Computed values

DFT-r2SCAN predicts that the (10-10) surface of YPdSn (space group P-62m) (ending in half a plane of YPdSn over Sn) has an isotropic surface stress f (tensile positive) of 1.3 N/m. DFT-r2SCAN predicts that the (100) surface of IrSn2 (space group Fm-3m) (ending in half a plane of Sn over Ir) has an isotropic surface stress f (tensile positive) of 1.0 N/m. DFT-r2SCAN predicts that Hf6N5(001) (space group C2/m) (terminated by a half layer of N, with 3 Hf beneath) has an isotropic surface stress f (tensile positive) of 1.0 N/m. DFT-r2SCAN gives delafossite silver gallium oxide(01-15) (space group R-3m) (terminated by a half layer of Ag, with O beneath) an isotropic surface stress f (tensile positive) of 1.1 N/m. r²SCAN+rVV10 predicts that CsBrF(110) (space group I4/mmm) (CsBrF-terminated, with CsBrF beneath) has an isotropic surface stress f (tensile positive) of 0.3 N/m. DFT-r2SCAN predicts that CsTa3O6(SeO3)2(0001) (space group P-3m1) (terminated by a half layer of Cs, with 3 O beneath) has an isotropic surface stress f (tensile positive) of -0.2 N/m. DFT-r2SCAN gives the (0001) surface of Sc9Al3N2 (space group P-3m1) (ending in Sc3Al over N, Sc3Al and N) an isotropic surface stress f (tensile positive) of 1.2 N/m. DFT-r2SCAN gives the (100) surface of α-KHF2 (space group I4/mcm) (ending in F over KH) an isotropic surface stress f (tensile positive) of -0.1 N/m.